First-principles data

LAK on r²SCAN geometries run on amorphous In-Ga-Zn oxide (In:Ga:Zn = 1:2:1), O atom (bonded to 1 In and 2 Ga; 2.46 Å from the defect) at interstitial H (charge -1; as a hydroxyl; nearest metals Ga at 2.5 Å, Ga at 2.6 Å, Ga at 2.9 Å, Ga at 3.0 Å and Zn at 3.2 Å) (remark: such values missed their lab check; a learned potential made the glass; metals trap two of the electrons, and in HSE06 such forms are almost never as stable as charge +1) finished: ¹⁷O C_Q = 4.11 MHz
HSE06 on r²SCAN geometries run on a-InGaZnO₄, O atom (bonded to 1 In, 1 Ga and 1 Zn at 1.83 to 2.18 Å), defect-free quenched configuration #2 (remark: such values missed their lab check; a learned potential made the glass) finished: ¹⁷O C_Q = 4.05 MHz
r²SCAN with semicore states run on a-In–Ga–Zn–O with cation ratio In:Ga:Zn = 4:2:3, O atom (bonded to 3 In and 1 Zn at 1.94 to 2.27 Å), defect-free quenched configuration #5 (remark: such values missed their lab check; a learned potential made the glass) finished: ¹⁷O C_Q = -1.82 MHz
r²SCAN with semicore states run on amorphous In-Ga-Zn oxide (In:Ga:Zn = 3:1:2), O atom (bonded to 4 In at 2.11 to 2.30 Å), defect-free, quenched sample 5 (remark: such values missed their lab check; a learned potential made the glass) finished: ¹⁷O C_Q = -2.96 MHz
LAK on r²SCAN geometries run on amorphous oxide of In and Ga in the atomic ratio 3:1, O atom (bonded to 1 In and 2 Ga; 2.29 Å from the defect) at interstitial H (charge -1; as H on metal; nearest metals In at 1.8 Å, In at 1.9 Å, Ga at 2.8 Å, Ga at 3.0 Å and Ga at 3.7 Å) (remark: such values missed their lab check; a learned potential made the glass; usually not the lowest form at this charge) finished: ¹⁷O C_Q = -5.43 MHz
LAK on r²SCAN geometries run on amorphous In-Ga oxide (In:Ga = 1:1), O atom (bonded to 3 In; 3.31 Å from the defect) at interstitial H (charge +1; as a hydroxyl; nearest metals Ga at 2.4 Å, In at 2.7 Å, Ga at 2.8 Å, In at 2.9 Å and In at 3.1 Å) (remark: such values missed their lab check; a learned potential made the glass; includes a lasting rearrangement of the glass) finished: ¹⁷O C_Q = 3.49 MHz
HSE06 on r²SCAN geometries run on a-In–Ga–Zn–O with cation ratio In:Ga:Zn = 1:1:4, O atom (bonded to 1 Ga and 2 Zn; 1.73 Å from the defect) at interstitial H (charge -1; as a hydroxyl; nearest metals Zn at 2.5 Å, Zn at 2.5 Å, Zn at 2.5 Å, Zn at 2.6 Å and Zn at 3.1 Å) (remark: such values missed their lab check; a learned potential made the glass; metals trap two of the electrons, and in HSE06 such forms are almost never as stable as charge +1) finished: ¹⁷O C_Q = 2.43 MHz
HSE06 on r²SCAN geometries run on amorphous oxide of Ga and Zn in the atomic ratio 2:1, O atom (bonded to 2 Ga and 1 Zn; 3.34 Å from the defect) at an O vacancy (charge 0; the missing O was bonded to 2 Ga and 1 Zn; nearest metals Ga at 1.5 Å, Ga at 1.7 Å, Zn at 2.2 Å, Ga at 3.2 Å and Ga at 3.3 Å) (remark: such values missed their lab check; a learned potential made the glass; the sign means little, as η is near 1) finished: ¹⁷O C_Q = 3.59 MHz
r2SCAN run on a-In–Ga–Zn–O with cation ratio In:Ga:Zn = 1:3:6, O atom (bonded to 1 Ga and 3 Zn; 2.84 Å from the defect) at an O vacancy (charge 0; the missing O was bonded to 1 In, 2 Ga and 1 Zn; nearest metals Ga at 1.6 Å, Ga at 1.7 Å, Zn at 1.8 Å, In at 2.8 Å and Ga at 3.2 Å) (remark: such values missed their lab check; a learned potential made the glass) finished: ¹⁷O C_Q = -2.78 MHz, quadrupolar asymmetry parameter ηQ = 0.62
LAK on r²SCAN geometries run on amorphous In-Ga-Zn oxide (In:Ga:Zn = 2:1:1), O atom (neighbours Ga at 1.88 Å (which has 3 O), Ga at 2.03 Å (5 O), Zn at 2.18 Å (3 O), In at 2.23 Å (5 O); 2.46 Å from the defect) at an O vacancy holding one H (charge -1; as H on metal; the missing O was bonded to 2 Ga and 1 Zn; nearest metals Ga at 1.7 Å, Ga at 1.9 Å, Zn at 2.4 Å, Ga at 2.6 Å and Ga at 3.7 Å) (remark: such values missed their lab check; a learned potential made the glass; the structure isn't a minimum in HSE06; metals trap two of the electrons, and in HSE06 such forms are almost never as stable as charge +1) finished: ¹⁷O C_Q = -2.68 MHz, quadrupolar asymmetry parameter ηQ = 0.85
LAK on r²SCAN geometries run on a-In–Ga–Zn–O with cation ratio In:Ga:Zn = 4:1:1, O atom (bonded to 4 In at 2.11 to 2.32 Å), defect-free quenched configuration #1 (remark: such values missed their lab check; a learned potential made the glass) finished: ¹⁷O C_Q = 2.45 MHz
LAK on r²SCAN geometries run on amorphous oxide of Ga and Zn in the atomic ratio 1:2, O atom (bonded to 4 Zn; 3.31 Å from the defect) at an O vacancy holding two H (charge +2; as one H on metal and a hydroxyl; the missing O was bonded to 2 Ga and 1 Zn; nearest metals Ga at 1.8 Å, Ga at 1.9 Å, Zn at 2.3 Å, Zn at 2.7 Å and Zn at 3.6 Å) (remark: such values missed their lab check; a learned potential made the glass) finished: ¹⁷O C_Q = 3.51 MHz
LAK on r²SCAN geometries run on a-In–Ga–Zn–O with cation ratio In:Ga:Zn = 3:1:1, O atom (bonded to 2 In and 1 Ga at 1.81 to 2.23 Å), defect-free quenched configuration #3 (remark: such values missed their lab check; a learned potential made the glass) finished: ¹⁷O C_Q = 4.58 MHz
r²SCAN with semicore states run on a-In–Ga–Zn–O with cation ratio In:Ga:Zn = 2:2:1, O atom (bonded to 1 In, 1 Ga and 1 Zn at 1.84 to 2.09 Å), defect-free quenched configuration #5 (remark: such values missed their lab check; a learned potential made the glass) finished: ¹⁷O C_Q = 4.70 MHz
r2SCAN run on a-In–Ga–Zn–O with cation ratio In:Ga:Zn = 10:1:1, O atom (bonded to 4 In; 3.44 Å from the defect) at interstitial H (charge +1; as a hydroxyl; nearest metals In at 2.6 Å, In at 2.6 Å, Ga at 2.7 Å, In at 3.1 Å and Zn at 3.2 Å) (remark: such values missed their lab check; a learned potential made the glass) finished: ¹⁷O C_Q = 1.59 MHz, quadrupolar asymmetry parameter ηQ = 0.74
HSE06 on r²SCAN geometries run on amorphous In-Zn oxide (In:Zn = 1:2), O atom (bonded to 4 Zn at 1.95 to 2.03 Å), defect-free, quenched sample 2 (remark: such values missed their lab check; a learned potential made the glass) finished: ¹⁷O C_Q = 2.44 MHz
HSE06 on r²SCAN geometries run on amorphous oxide of Ga and Zn in the atomic ratio 5:1, O atom (bonded to 4 Ga at 1.89 to 2.11 Å), defect-free quenched configuration #2 (remark: such values missed their lab check; a learned potential made the glass) finished: ¹⁷O C_Q = 2.82 MHz
r2SCAN run on a-In–Ga–Zn–O with cation ratio In:Ga:Zn = 1:1:2, O atom (bonded to 2 In and 2 Zn at 2.00 to 2.40 Å), defect-free quenched configuration #2 (remark: such values missed their lab check; a learned potential made the glass) finished: ¹⁷O C_Q = -2.19 MHz, quadrupolar asymmetry parameter ηQ = 0.40
r2SCAN run on amorphous In-Ga oxide (In:Ga = 1:5), O atom (bonded to 1 In and 2 Ga; 2.76 Å from the defect) at an O vacancy holding two H (charge +2; as one H on metal and a hydroxyl; the missing O was bonded to 1 In and 3 Ga; nearest metals Ga at 1.9 Å, Ga at 2.2 Å, Ga at 2.3 Å, In at 2.5 Å and Ga at 3.6 Å) (remark: such values missed their lab check; a learned potential made the glass) finished: ¹⁷O C_Q = 6.13 MHz, quadrupolar asymmetry parameter ηQ = 0.61
LAK on r²SCAN geometries run on a-In₂O₃, O atom (bonded to 4 In at 2.09 to 2.29 Å), defect-free quenched configuration #4 (remark: such values missed their lab check; a learned potential made the glass) finished: ¹⁷O C_Q = 1.47 MHz
LAK on r²SCAN geometries run on a-In–Ga–Zn–O with cation ratio In:Ga:Zn = 1:3:2, O atom (bonded to 1 In, 2 Ga and 1 Zn at 1.83 to 2.43 Å), defect-free quenched configuration #4 (remark: such values missed their lab check; a learned potential made the glass) finished: ¹⁷O C_Q = -2.82 MHz
HSE06 on r²SCAN geometries run on amorphous oxide of Ga and Zn in the atomic ratio 1:5, O atom (bonded to 4 Zn; 3.67 Å from the defect) at an O vacancy (charge +2; the missing O was bonded to 1 Ga and 2 Zn; nearest metals Zn at 2.3 Å, Zn at 2.6 Å, Zn at 2.7 Å, Zn at 2.7 Å and Ga at 3.1 Å) (remark: such values missed their lab check; a learned potential made the glass; includes a lasting rearrangement of the glass) finished: ¹⁷O C_Q = 2.26 MHz
r2SCAN run on amorphous oxide of Ga and Zn in the atomic ratio 1:1, O atom (bonded to 1 Ga and 2 Zn; 3.73 Å from the defect) at interstitial H (charge -1; as a hydroxyl; nearest metals Ga at 2.2 Å, Ga at 2.4 Å, Zn at 2.4 Å, Zn at 2.6 Å and Zn at 2.7 Å) (remark: such values missed their lab check; a learned potential made the glass; metals trap two of the electrons, and in HSE06 such forms are almost never as stable as charge +1; includes a lasting rearrangement of the glass) finished: ¹⁷O C_Q = 4.84 MHz, quadrupolar asymmetry parameter ηQ = 0.36
LAK on r²SCAN geometries run on a-In–Ga–Zn–O with cation ratio In:Ga:Zn = 5:1:6, O atom (bonded to 1 In and 3 Zn; 2.77 Å from the defect) at interstitial H (charge -1; as a hydroxyl; nearest metals Zn at 2.4 Å, Zn at 2.5 Å, In at 2.7 Å, Zn at 2.9 Å and Zn at 3.3 Å) (remark: such values missed their lab check; a learned potential made the glass; it may ionize in a larger cell; metals trap two of the electrons, and in HSE06 such forms are almost never as stable as charge +1) finished: ¹⁷O C_Q = 1.39 MHz